- one Pt adatom on the Cu(111) surface biaxially compressed by 1.5%: RPBE (remark: not checked against measurements) hopping barrier along the easiest diffusion direction 0.034 eV